hexagonal FeMn (11-20) (P-6m2, no. 187), 6.1 Å film; GGA-PBEsol (remark: doubtful); work function 4.1 eV
Ru5Ni3 (P-6m2), (11-20) surface, 4.0 Å film; r²SCAN+rVV10; work function 4.5 eV
BaCd2 (Imma), (110) surface, 11.0 Å film; HSE12; work function 2.9 eV
hexagonal ZnRh3La2 (10-10) (P63/mmc, no. 194), 14.5 Å film; v2-sregTM; work function 3.0 eV
tetragonal SnPd3 (100) (I4/mmm, no. 139), 4.1 Å film; GGA-PBEsol; work function 4.8 eV
IrPTe, (100)-oriented film, about 10 Å thick (on the ordered crystal's own axes), with Se for the outermost Te; r²SCAN; work function 5.0 eV
orthorhombic Zn5Co2La (010) (Immm, no. 71), 10.8 Å film; BEEF-vdW; work function 4.2 eV
Nb3Mo2Ru, (010) film, about 14 Å thick ({110} on the underlying cubic axes), with Co for the outermost Ru; GGA-PBEsol; work function 4.3 eV